NaBiSSe (#31), (100) face, thickness t = 8.4 Å by PBEsol → ionization potential 4.47 eV
beta-GaSe (P63/mmc), sheet, 2 layers by PBE0@PBE → ionization potential 6.21 eV [lab value: GaSe (phase not stated): ionisation energy 5.4 eV]
baddeleyite (ZrO2), (001) face, thickness t = 5.3 Å by PBE → ionization potential 7.03 eV
TeS3 (#229), (111) face, thickness t = 4.8 Å by PBEsol → ionization potential 5.88 eV